Simulation summary

We ran DD-PBE0 on HSE06 geometries on phosphorus on the nitrogen site complexed with manganese on the gallium site in GaN (gallium(III) nitride) (charge 0, spin 2, about C3v symmetry, nucleus: Ga with 3 N at 1.93 to 1.94 Å and 1 P at 2.24 Å, 3.74 Å from the atom with the most spin, mean of 3 alike) and found that its e²qQ/h for ⁶⁹Ga is -6.47 MHz and its N↑ − N↓ in the atom's Voronoi cell is 0.008 electrons. We ran PBEsol on HSE06 geometries on silicon on the gallium site complexed with magnesium on the gallium site in beta-gallia (charge +1, spin 1/2, on the Ga site with 4 O at a mean 1.84 Å and the Ga site with 6 O at a mean 2.00 Å, about C1 symmetry, nucleus: Ga with 4 O at 1.82 to 1.86 Å, 3.27 Å from the atom with the most spin) and found that its e²qQ/h for ⁶⁹Ga is -22.6 MHz and its N↑ − N↓ in the atom's Voronoi cell is -0.001 electrons.